First-principles data

Formula  Symmetry  experimental value  Method  Remark  Result
CsY18Au38  P4/mmm  -  r²SCAN  -  E_f -0.86 eV/atom
CsTbMgTe3  Cmcm  -  HSE06  4f levels left out  theoretical lowest direct bandgap 2.47 eV
molybdic anhydride-II  -  MoO3 (orthorhombic, Pnma): formation enthalpy = -745 kJ/mol (298 K)  GGA-PBEsol  -  E_f -1.94 eV/atom
filled skutterudite LaRu4As12  -  -  r²SCAN  -  E_f -0.56 eV/atom
V3Ni10Cu5Pb2  Pmm2  -  r²SCAN  the magnetic order is undecided  net magnetic moment μ 0.00 μ_B/atom
Al8CrW11O48  P2  -  r²SCAN  -  crystallographic density D_x 4.89 g cm⁻³; energy relative to the most stable decomposition products 8 meV/atom; cohesion energy 6.33 eV/atom
Cu3ZnTi24Se48Br  Pm  -  r2SCAN+rVV10  -  theoretical electronic band gap 0.00 eV
Fe2ReIn  Cmcm  -  r²SCAN  -  crystallographic density D_x 10.65 g cm⁻³; energy relative to the most stable decomposition products 45 meV/atom; cohesion energy 4.77 eV/atom; electronic DOS g(E_F) 0.56 per eV per atom